- indium substituting for silicon with added hydrogen close to the interface between HfO₂ and Si(001), distance from interface 1 3.0 Å, within Si, upper (001) face adjoining HfO₂: DFT (r2SCAN) (remark: one site in one model; its depth differs with its charge; this method missed its lab check) O-H bond length, charge state 0 0.966 Å, harmonic O-H stretch frequency at charge 0 3722 cm⁻¹, O-H stretch wavenumber with anharmonic correction, charge 0 3529 cm⁻¹, O-D stretch frequency in the harmonic approximation, charge state 0 2710 cm⁻¹, O-D stretch frequency including anharmonicity, defect charge 0 2607 cm⁻¹
- N on O's site with added H near the interface of amorphous Al2O3 on bixbyite In2O3(001), 7.2 Å into the bixbyite In2O3 from interface 1: DFT (r2SCAN) (remark: one site in one model; the passivant doesn't stay bonded at the defect; its depth differs with its charge; this method missed its lab check) O-H bond length, charge state +5 0.973 Å, harmonic O-H stretch frequency at charge +5 3593 cm⁻¹, O-H stretch wavenumber with anharmonic correction, charge +5 3389 cm⁻¹, O-D stretch frequency in the harmonic approximation, charge state +5 2616 cm⁻¹, O-D stretch frequency including anharmonicity, defect charge +5 2507 cm⁻¹
- regular Ge-Ge bond plus added hydrogen in the near-interface region of GeO₂-covered Ge(001) (model 2), in the germanium, 0.0 Å away from interface 1: DFT (r2SCAN) (remark: one site in one model; the passivant doesn't stay bonded at the defect; this method missed its lab check) O-H bond length, charge state +1 1.006 Å, harmonic O-H stretch frequency at charge +1 2937 cm⁻¹, O-D stretch frequency in the harmonic approximation, charge state +1 2138 cm⁻¹
- Si vacancy with added 3 H near the interface of SiO2 on the polar faces of 4H-SiC, depth 0.7 Å in the 4H-SiC, SiO₂ on Si-face (0001), interface 1: DFT (r2SCAN) (remark: one site in one model; this method missed its lab check) O-H bond length, charge state 0 0.962 Å, harmonic O-H stretch frequency at charge 0 3806 cm⁻¹, O-H stretch wavenumber with anharmonic correction, charge 0 3634 cm⁻¹, O-D stretch frequency in the harmonic approximation, charge state 0 2771 cm⁻¹, O-D stretch frequency including anharmonicity, defect charge 0 2679 cm⁻¹
- Si2N2O on Si(001), Si dangling bond (backed by three Si, a centre of the Pb family) with added OH near the interface, 0.9 Å into the Si from interface 1: DFT (r2SCAN) (remark: one site in one model; its depth differs with its charge; this method missed its lab check) O-H bond length, charge state 0 0.966 Å, harmonic O-H stretch frequency at charge 0 3718 cm⁻¹, O-H stretch wavenumber with anharmonic correction, charge 0 3530 cm⁻¹, O-D stretch frequency in the harmonic approximation, charge state 0 2707 cm⁻¹, O-D stretch frequency including anharmonicity, defect charge 0 2607 cm⁻¹